DFT results

compound, system, theory, remark, result
Be on Ta's site in amorphous Ir45Ta55, mean over sites, r2SCAN, not checked against measurements; a learned potential made the glass; only 2 sites gave a value, substitutional energy with respect to bulk beryllium and bulk tantalum 0.10 eV
single Pd-for-Al substitution in the terminating Al plane of Al3Ti(110), -, RPBE on rescaled rev-vdW-DF2 geometries, the same calculation in rev-vdW-DF2 missed its lab check on pure metals, E_f(Pd_Al) with respect to solid Pd and Al -0.46 eV; segregation energy E_seg with respect to the same type of site at a depth of 5.4 Å (negative if this site is favoured) -0.25 eV
Zr on Mo's site in amorphous MoN, mean over sites, RPBE on r²SCAN geometries, not checked against measurements; a learned potential made the glass; the glass settled further at some sites, substitutional energy with respect to bulk zirconium and bulk molybdenum -1.82 eV
one ruthenium atom incorporated on the titanium sublattice of TiSi at 0.8 Å below the Si/Ti-terminated (210) face, axes b < c < a, r²SCAN+rVV10 on rescaled rev-vdW-DF2 geometries, the same calculation in rev-vdW-DF2 missed its lab check on pure metals, E_f(Ru_Ti) with respect to solid Ru and Ti 0.81 eV; segregation energy E_seg with respect to the same type of site at a depth of 5.1 Å (negative if this site is favoured) -0.61 eV
Zr in place of one Si atom 4.4 Å below the Si-terminated tetragonal WSi2(112) surface, -, BEEF-vdW on rescaled rev-vdW-DF2 geometries, the same calculation in rev-vdW-DF2 missed its lab check on pure metals, E_f(Zr_Si) with respect to solid Zr and Si 1.46 eV
Nb substituting for one Al atom at a depth of 4.7 Å in Al-terminated θ-CuAl2(001), -, r²SCAN+rVV10 on rescaled rev-vdW-DF2 geometries, the same calculation in rev-vdW-DF2 missed its lab check on pure metals, E_f(Nb_Al) with respect to solid Nb and Al 0.11 eV
one zinc atom incorporated on the silicon sublattice of NiSi at 3.3 Å below the Ni/Si-terminated (010) face, axes b < a < c, rev-vdW-DF2, this method missed its lab check on pure metals, E_f(Zn_Si) with respect to solid Zn and Si 0.64 eV; segregation energy E_seg with respect to the same type of site at a depth of 5.0 Å (negative if this site is favoured) -0.06 eV
Sc-terminated ScSi(010) surface with one Sc atom at 2.6 Å depth replaced by S, "axes c < a < b, S relaxes off the site", r²SCAN+rVV10 on rescaled rev-vdW-DF2 geometries, "the same calculation in rev-vdW-DF2 missed its lab check on pure metals; run without spin, though it may be magnetic", "energy to replace one scandium atom with sulfur, using gaseous H2S minus H2 as the source and solid scandium as the sink 2.40 eV; segregation energy E_seg with respect to the same type of site at a depth of 4.8 Å (negative if this site is favoured) -0.06 eV"